With r2SCAN+rVV10//rev-vdW-DF2, we obtain for the reaction CH2CO* → CHCO* + H* on Ru(10-11) (remark: the same calculation in rev-vdW-DF2 missed its lab check) an activation energy from the adsorbed reactant of 0.53 eV and an E_TS − E(gas-phase reactant) of -2.35 eV.